First-principles data

Crystal; Symmetry; Method; Result
Na2K4Si6O15; C2/c; DFT-r2SCAN; "depth of the self-trapped hole's level 2.73 eV; hole self-trapping energy 1.209 eV"
Ga2LiKCs4F12; R-3m; r2SCAN+rVV10; "depth of the self-trapped hole's level 4.26 eV; hole self-trapping energy 1.70 eV"
CdSe2O5; C2/c; r2SCAN+rVV10; "depth of the self-trapped hole's level 1.36 eV; hole self-trapping energy 0.436 eV"
strontium aluminum oxide Sr5Al6O14; Cmc2_1; DFT-r2SCAN; "depth of the self-trapped hole's level 2.37 eV; hole self-trapping energy 1.08 eV; depth of the level of a hole self-trapped on O 2.37 eV"
Na3B5O8S; P2_1/c; DFT-r2SCAN; "depth of the self-trapped hole's level 2.26 eV; hole self-trapping energy 0.88 eV"
diselenium pentoxide (Se2O5); P2_1/c; r2SCAN+rVV10; "depth of the self-trapped hole's level 2.14 eV; hole self-trapping energy 0.737 eV"
strontium pyrotantalate (Sr2Ta2O7); Cmc2_1; r2SCAN+rVV10; "depth of the self-trapped hole's level 2.56 eV; hole self-trapping energy 1.05 eV; depth of the level of a hole self-trapped on O 2.56 eV"
In2SiS3; P-1; r2SCAN+rVV10; "depth of the self-trapped hole's level 0.65 eV; hole self-trapping energy 0.13 eV"